a mean-field microkinetic model on r2SCAN+rVV10//rev-vdW-DF2 (worse than guessing on published processes) predicts that Ni(CH2CHCH2)2/SiH3CH3 thermal ALD of NiSi2 (Ni(CH2CHCH2)2 dosed first) on Si-terminated NiSi2(111) (doses: 10 Pa for 2 s then 100 Pa for 10 s, with 5 s purges) (remark: this model missed its lab check; growth from the precursor alone may be false; the model has no sink for the precursor's carbon, so any that stays limits growth; saturation is unsure, as dense layers rebuild the surface; no growth of NiSi2, with solid C favoured; that may be false, as this functional puts deposition too far uphill) has a net number of Ni atoms deposited per unit area per cycle at 100 °C of 0.00 atoms/nm² and a net number of Si atoms deposited per unit area per cycle at 100 °C of 0.00 atoms/nm². a mean-field microkinetic model on RPBE//rev-vdW-DF2 (worse than guessing on published processes) gives thermal ALD of Ni2Si on Ni-terminated δ-Ni2Si(100) (axes b < a < c) from Ni(iPr-amd)2, then SiH4 (doses: 10 Pa for 2 s then 100 Pa for 10 s, with 5 s purges, iPr-amd: N,N'-diisopropylacetamidinate) (remark: this model missed its lab check; growth from the precursor alone may be false; the model has no sink for the precursor's carbon, so any that stays limits growth; saturation is unsure, as dense layers rebuild the surface; no growth of Ni2Si; that may be false, as this functional puts deposition too far uphill) a net number of Ni atoms deposited per unit area per cycle at 100 °C of 0.00 atoms/nm², a net number of Si atoms deposited per unit area per cycle at 100 °C of 0.00 atoms/nm², a net number of Ni atoms deposited per unit area per cycle at 200 °C of 0.00 atoms/nm², a net number of Si atoms deposited per unit area per cycle at 200 °C of 0.00 atoms/nm², a net number of Ni atoms deposited per unit area per cycle at 300 °C of 0.00 atoms/nm² and a net number of Si atoms deposited per unit area per cycle at 300 °C of 0.00 atoms/nm².